| formula | space group | system | functional | remark | result |
|---|---|---|---|---|---|
| Pd1 Zn5 | Cmmm | (010) surface, 5.8 Å thick film | PBEsol | doubtful | N(E) within ~0.2 eV of E_F 0.400 states/eV per atom |
| Co1 F6 In1 | R-3 | neutral indium-on-cobalt antisite defect, 32 atoms/cell | r²SCAN-L | - | spin polarization near E_F -92.25 %; M_tot per cell 12 μ_B; highest spin magnetic moment among all atomic sites 3.142 μ_B |
| Ag2 Ba1 Te2 | Pnma | (010) surface, 9.2 Å thick film | HISS | - | electron affinity χ 2.77 eV |
| F1 In1 Se1 | C2/m | atomically thin sheet, number of layers: 1 | r²SCAN+D3(BJ) | - | E_f -1.54 eV atom⁻¹ |
| Hf3 N4 Nb1 | R-3m | - | mBEEF | doubtful | N(E) within ~0.4 eV of E_F 0.330 states/eV per atom |
| Co1 Fe2 Mn4 Ni3 Pd2 | I4mm | - | r²SCAN+rVV10 | doubtful: it includes the strain energy of another functional's geometry | alloy formation enthalpy from the P4mm parent compounds Mn2FePdNi2 and Mn2FePdCo2 -13.43 meV atom⁻¹ |
| Cr1 Ru3 | Imm2 | (100) surface, 5.3 Å thick film | r2SCAN | doubtful: a missing or small moment may come from starting with too little spin, or none | N(E) within ~0.2 eV of E_F 1.248 states/eV per atom |
| Ir1 Pt2 | - | (10-10) thin film, parent-cubic {211} orientation, thickness of about 12 Å, with replacement of the outermost platinum by palladium | PBEsol | - | work function 5.16 eV |
| Ag1 Ir1 La2 | R-3m | (10-10) surface, 12.1 Å thick film | optB88-vdW | - | theoretical band-gap energy 0.00 eV |
| Gd1 Te2 | P4/nmm | (100) surface, 4.4 Å thick film | HISS | doubtful: it includes the strain energy of another functional's geometry | E_surf 0.39 J/m² |
| Ag1 Ni2 Pd6 Sn3 | C2/m | - | PBEsol | - | ρ_calc 11.08 g/cm3; average distance from each atom to its closest neighbor 2.733 Å; lattice parameter a 9.572 Å; unit cell dimension b 5.616 Å; lattice constant c 6.802 Å; conventional unit cell angle β 91.21 ° |
| Co1 Fe1 Pt1 | I4mm | - | r2SCAN | - | N(E) within ~0.2 eV of E_F 0.672 states/eV per atom; mean carrier speed at the Fermi energy 4.275 10⁵ m/s; spin polarization near E_F -58.08 %; highest spin magnetic moment among all atomic sites 3.051 μ_B |
| Ag3 Al1 Sn4 Sr2 | P-4m2 | neutral vacant silver site (5-fold site), 30 atoms/cell | PBEsol | - | N(E) within ~0.4 eV of E_F 0.319 states/eV per atom |
| ScAlO3 perovskite | Pnma | (100) surface, 7.8 Å film | HSE06 | - | theoretical minimum direct band gap 4.815 eV |
| Ag2 As3 Au2 O8 P1 | Pm | - | optB88-vdW | doubtful: it includes the strain energy of another functional's geometry | alloy formation enthalpy from the Pm parent compounds AgAuP2O4 and AgAuAs2O4 3.633 meV atom⁻¹ |
| Ta4ZnGaC2 | P-6m2 | Sn substituting for Ga, 1 in 4 | TM | doubtful: it includes the strain energy of another functional's geometry | substitution energy E_sub 0.52 eV |
| Al3 Ga1 S4 Se2 | Cm | - | PBEsol | doubtful | hole effective mass m_h* harmonically averaged over directions 1.907 m_e |
| C2 P1 Si1 Zr4 | P-6m2 | (11-20) surface, 8.4 Å thick film | r²SCAN+SOC | - | work function 3.06 eV |
| Al5AsTe4 | Immm | - | HSE06 | - | theoretical band-gap energy 0.00 eV |
| O4 Rb3 Tc1 | I-42m | - | HSE06 | - | electron effective mass 1.45 m_e |
| Mo1 Ni4 Si4 Ti3 | Pm | neutral vacant titanium site (site 2 of 3), relative to the pure elements, supercell of 24 atoms | OFR2 | doubtful: it includes the strain energy of another functional's geometry | energy of formation 3.07 eV |
| Cl6 Cs1 V1 | F-43m | (110) surface, 7.1 Å thick film | HSE06 | - | electron affinity χ 5.81 eV |
| Hg3Zn3SeTe5 | Pm | Au substituting for Hg (site 3 of 3), 1 in 6 | SevenNet-0+D3(BJ) (machine-learned potential) | - | substitution energy E_sub 0.13 eV |
| pseudo-hollandite TlCr5S8 | - | neutral vacant chromium site (site 1 of 3), relative to the pure elements, supercell of 28 atoms | PET-OMat-S (machine-learned potential) | not the ground state | energy of formation 2.87 eV |
| Y6PdCu5 | Cmmm | (010) surface, 21.8 Å film | r²SCAN+SOC | - | N(E) within ~0.2 eV of E_F 0.685 states/eV per atom |
| Au2 Fe1 Pd5 | I4/mmm | manganese incorporated on the iron sublattice, on 1 of 4 sublattice sites | HISS | doubtful: the cells may be in different spin or electronic states, so their differences needn't come from the stated change | M_tot per cell 0.118 μ_B |
| Ag1 Co2 Ru1 | P3m1 | (11-20) surface, 3.9 Å thick film | LDA | doubtful: it includes the strain energy of another functional's geometry | E_surf 2.78 J/m² |
| Cd1 Te6 Zn5 | P3m1 | - | HSE06 | - | theoretical largest spacing between adjacent energy levels near the Fermi level 1.867 eV; theoretical gap between the highest occupied and lowest unoccupied levels 1.867 eV |
| B2 N1 Rh2 Sr1 | I4/mmm | neutral vacant nitrogen site, relative to the pure elements, supercell of 30 atoms | r2SCAN | - | energy of formation 1.55 eV |
| AmOCl | P4/nmm | - | mBEEF | doubtful | N(E) within ~0.4 eV of E_F 1.333 states/eV per atom; spin polarization near E_F 100 % |
| Pt8In | I4/mmm | (100) surface, 12.6 Å film | HSE06 | doubtful: it includes the strain energy of another functional's geometry | E_surf 2.08 J/m² |
| Ag5 Nb2 Pd3 Pt2 | Cm | - | optB88-vdW | - | average volume per atom 16.6 Å3/atom |